First-principles data

Within GGA-PBEsol, ScInAl₂N₄ [Cmmm, #65] (pressure: 1.5 GPa) is found to have a mean atomic volume of 10 Å3/atom.
Within GLLB-SC, As₂O₃ (arsenic(III) oxide) [R3m, #160] (-2% [11̄00] uniaxial strain) is found to have an average electron effective mass of 0.47 m_0.
Mn₄VFeSi₂N₂ [I422, #97] was studied in GGA-PBEsol (remark: doubtful), where its density of states N(E) averaged over approximately E_F ± 0.2 eV equals 0.891 states/eV per atom, its spin polarization near the Fermi level equals -31.99 % and its maximum site-projected spin moment equals 0.869 μB.
Within r²SCAN, B2 PdAl ((001) plane strained biaxially by +1.6%) (remark: doubtful: the k-mesh, or the interpolation on it, may be too coarse) is found to have a mean atomic volume of 14 Å3/atom.
La₃FeO₆ [Cmc2₁, #36] (collinear AFM, moments changing sign from one (001) plane to the next) was studied in LAK, where its net magnetic moment μ equals 0.0 μ_B/atom.
Hf₂PtS₆ [P3̄m1, #164] was studied in r2SCAN+D3(BJ), where its average electron effective mass equals 0.59 m_0.
Within HSE, InGa₅AsSb₅ [P3m1, #156] (cell parameters taken from InAl₅AsSb₅) is found to have a calculated energy gap of 0.5 eV.
Within r²SCAN, MgCu2Zn3Si2 [P3m1] is found to have a density of states N(E) averaged over approximately E_F ± 0.2 eV of 0.259 states/eV per atom.